- LaPdGaSi (R3m): MS2 computed band gap 0.0 eV
- Mg3BN3 (P4/mmm, tetragonal): revPBE0 computed band gap 2.0 eV
- NiSn3Pb (C2221): PBEsol computed band gap 0.0 eV
- HgBeZn2S2Se2 (P2): GW (G0W0 from PBEsol) computed band gap 2.0 eV
- Ni4In7Sn (P-43m, cubic): HSE06 computed band gap 0.0 eV
- IrPt3 (I4/mmm): HSE03 computed band gap 0.0 eV
- Sr4SbPBr2 (I-4m2, tetragonal), pressurized to 4 GPa: LDA (VWN) computed band gap 0.7 eV
- B3 BeSe, +1.12% shear, axes [001] and [110]: LDA computed band gap 3.8 eV; vs expt.: unstrained BeSe (F-43m): band gap = 4.2 eV